Simulation summary

Calculations on a (110)-oriented Zr3Fe2Ir surface [P4/mmm, #123] (film thickness 6.8 Å) with LDA (remark: doubtful: it includes the strain energy of another functional's geometry) yield a specific surface energy of 2.47 J/m^2.

Calculations on the (110) surface of CsLiSeO4 [F-43m] (8.6 Å film) with HSE06 yield a specific surface energy of 0.29 J/m^2.

With LDA, we obtain for a (100)-oriented stannite Cu2HgSiTe4 surface [I-42m, #121] (film thickness 6.1 Å) (remark: doubtful: it includes the strain energy of another functional's geometry) a specific surface energy of 0.70 J/m^2.

With LDA, we obtain for a (010)-oriented Rb2NiS2 surface [Immm, #71] (film thickness 10.7 Å) (remark: doubtful: it includes the strain energy of another functional's geometry) a specific surface energy of 0.67 J/m^2.

With r2SCAN, we obtain for a (100)-oriented HfNbPd surface [P4/nmm, #129] (film thickness 8.5 Å) a specific surface energy of 2.26 J/m^2.

Calculations on the (001) surface of Ag2In [Cmcm] (12.0 Å film) with r2SCAN yield a specific surface energy of 0.64 J/m^2.

Calculations on the (010) surface of Mg4La2IrRh [Amm2] (6.2 Å film) with r2SCAN yield a specific surface energy of 0.99 J/m^2.

Calculations on a (0001)-oriented IrCo2Al4 surface [R-3m, #166] (film thickness 6.5 Å) with PET-OMat-S (machine-learned potential) yield a specific surface energy of 1.64 J/m^2.

With N12, we obtain for the (11-20) surface of CoMoP2 [P63/mmc] (8.2 Å film) (remark: doubtful: it includes the strain energy of another functional's geometry) a specific surface energy of 2.54 J/m^2.

Calculations on a (110)-oriented Co4PdAl5 surface [P4/mmm, #123] (film thickness 6.0 Å) with r2SCAN (remark: doubtful) yield a specific surface energy of 2.11 J/m^2.

Calculations on a (100)-oriented TiVN surface [P21/c, #14] (film thickness 10.0 Å) with LDA (remark: doubtful: it includes the strain energy of another functional's geometry) yield a specific surface energy of 3.28 J/m^2.

With PBEsol, we obtain for a (010)-oriented ordered GaP0.75Sb0.25 surface [Cm, #8] (film thickness 7.9 Å) a specific surface energy of 0.69 J/m^2.

Calculations on a (001)-oriented SrAuP surface [P213, #198] (film thickness 9.8 Å) with PET-OMAD-S (machine-learned potential) yield a specific surface energy of 0.77 J/m^2.

Calculations on the (11-20) surface of Ru2Ir2CuAl3 [R-3m] (6.3 Å film) with PBEsol yield a specific surface energy of 2.52 J/m^2.

With HSE06, we obtain for a (100)-oriented ordered Cd0.6Hg0.4S0.8Te0.2 surface [Imm2, #44] (film thickness 8.5 Å) a specific surface energy of 0.26 J/m^2.

With SevenNet-0 (machine-learned potential), we obtain for the (001) surface of WAg [Cmme] (9.3 Å film) a specific surface energy of 0.82 J/m^2.

With BLYP, we obtain for the (110) surface of RuCuAl3 [I4mm] (8.8 Å film) (remark: doubtful: it includes the strain energy of another functional's geometry) a specific surface energy of 0.58 J/m^2.

With HSE06, we obtain for a (110)-oriented VW2Si6 surface [I4/mmm, #139] (film thickness 6.7 Å) (remark: doubtful: it includes the strain energy of another functional's geometry) a specific surface energy of 2.54 J/m^2.

With LDA, we obtain for a (100)-oriented Al6PAs5 surface [C2, #5] (film thickness 12.0 Å) (remark: doubtful: it includes the strain energy of another functional's geometry) a specific surface energy of 0.90 J/m^2.

With PBEsol, we obtain for the (010) surface of Ca2SnTe3 [Immm] (9.5 Å film) a specific surface energy of 0.34 J/m^2.

With PBEsol, we obtain for a (110)-oriented ZrTiCu surface [I4mm, #107] (film thickness 8.6 Å) a specific surface energy of 2.04 J/m^2.

With PBEsol, we obtain for the (110) surface of Pt3Cu2 [P4/m] (12.9 Å film) a specific surface energy of 2.21 J/m^2.

With PBEsol, we obtain for the (100) surface of Rh2AsBi [P21/c] (7.6 Å film) a specific surface energy of 0.75 J/m^2.

Calculations on a (10-10)-oriented YbNiAl surface [P-62m, #189] (film thickness 22.8 Å) with PBEsol yield a specific surface energy of 1.44 J/m^2.